First-principles data

With LDA, we obtain for NbOI$_2$-type monolayer NbOI$_2$ (at +2% strain along the metal-oxygen chain axis with the other axis held, uniform polarization reversal at fixed lattice) (remark: not checked against measurements) a switching barrier of 13.77 meV per 8-atom cell. Calculations on a single NbOCl$_2$ sheet adopting the NbOI$_2$ crystal structure (biaxial strain ε = +1%, uniform polarization switching, fixed cell) with r²SCAN+rVV10 (remark: not checked against measurements) yield a switching barrier of 45.26 meV per 8-atom cell. With PBEsol, we obtain for a single NbOBr$_2$ sheet adopting the NbOI$_2$ crystal structure (biaxial strain ε = +1%, uniform polarization switching, fixed cell) (remark: not checked against measurements) a switching barrier of 31.13 meV per 8-atom cell.